{"compound": "m-hafnium oxide", "system": "tellurium dopant on an oxygen site, on the O site with 4 Hf neighbours at a mean 2.20 Å, net spin 1 μB at charge +3 and 0 μB at charge +2, in a metastable form at charge +2", "method": "r²SCAN", "remark": "it has rearranged away from the named sites; one charge is never the lowest (negative U); the host also self-traps holes; such energies were too low in their lab check", "vertical optical emission energy, defect to valence band, charge +2 before capture [eV]": 0.58, "vertical valence-band-to-defect transition energy, initial charge +3 [eV]": 2.91}
{"compound": "gaseous Ir(CO)2(NO)", "system": "name: dicarbonyl(nitrosyl)iridium", "method": "binary-encounter-Bethe (BEB) theory on Hartree-Fock orbitals with an ωB97M-V threshold", "remark": "not checked against measurements; Hartree-Fock's electronic state may differ from DFT's", "Maxwell-averaged electron ionisation rate coefficient ⟨σv⟩ at T_e = 2 eV [m³/s]": 3.8e-16, "Maxwell-averaged electron ionisation rate coefficient ⟨σv⟩ at T_e = 3 eV [m³/s]": 2.7e-15, "Maxwell-averaged electron ionisation rate coefficient ⟨σv⟩ at T_e = 5 eV [m³/s]": 1.6e-14, "Maxwell-averaged electron ionisation rate coefficient ⟨σv⟩ at T_e = 10 eV [m³/s]": 8.3e-14}